Computed values

Task: estimate the r2SCAN+U result for vanadium(III) oxyfluoride (space group Pca21, #29).
Answer: net moment 0.7 μB per atom

Q: What does HSE06 give for Mg2HgF6 (space group P-31m, #162)?
A: The net moment is 0.0 μB per atom.

Task: estimate the GGA-PBE result for YTa4B4 (space group Immm, #71).
Answer: net moment 0.0 μB per atom

Q: What does r²SCAN give for MnRh2H (space group Pnma, #62)?
A: The net moment is 0.0 μB per atom.

Q: What does r2SCAN+rVV10 give for Ag2PbSiSe4 (space group I222, #23)?
A: The net moment is 0.0 μB per atom.

Task: estimate the r2SCAN+rVV10 result for In2TeS (space group R3m, #160).
Answer: net moment 0.0 μB per atom

Task: estimate the r²SCAN result for CaLuNiGe3 (space group Cmmm, #65).
Answer: net moment 0.0 μB per atom

Task: estimate the r2SCAN+rVV10 result for Cs2KScBr6 (space group P21/c).
Answer: net moment 0.0 μB per atom

Task: estimate the GGA-PBE result for tarbuttite (zinc hydroxyphosphate).
Answer: net moment 0.0 μB per atom

Q: What does GGA-PBEsol give for Ti2Zn (space group P63/mmc, #194) (remark: the magnetic order is undecided)?
A: The net moment is 0.0 μB per atom.

Task: estimate the r2SCAN+U result for iron(III) tantalate (space group C2/m, #12).
Answer: net moment 0.0 μB per atom

Task: estimate the r²SCAN result for TlSrFe4O7 (space group R3m, #160).
Answer: net moment 0.0 μB per atom